Simulation summary

At the r²SCAN level, niobium at the Σ5 (210)[001] symmetric tilt grain boundary in fcc rhodium (solute on the Rh site 1.2 Å away from the interface plane, boundary area of 0.81 nm² per solute atom) (remark: this method missed its lab check) shows a solute binding energy relative to a substitutional site in bulk Rh, negative if bound of -0.02 eV. At the RPBE level, Nb segregant at the Ta-terminated Rh(111)/WC-type TaN(0001) coincidence interface (one solute per 1.00 nm² of interface, lattice-matched at 16:13 surface cells with a 13.9° twist, mismatch strain of 1.5% and 1.5% taken up by TaN) (remark: not checked against measurements; an idealized interface, with no sites tried inside the TaN) shows a segregation energy at the most stable site, relative to a substitutional site in bulk Rh (negative = favorable segregation) of 0.14 eV. According to r²SCAN, V at the Rh(111)/α-Al$_{2}$O$_{3}$(0001) coincidence interface with Al-terminated α-Al$_{2}$O$_{3}$ (substituting on the most open Rh site, one solute atom per 0.75 nm², matched at 3:1 surface cells, rotated by 30°, Al$_{2}$O$_{3}$ strained by -2.2% and -2.2%) (remark: not checked against measurements; an idealized interface, with no sites tried inside the Al2O3; the cell's two interfaces act on each other across the thin layer; the host has moments that may be an artifact) has a solute binding energy relative to a substitutional site in bulk Rh, negative if bound of -0.23 eV.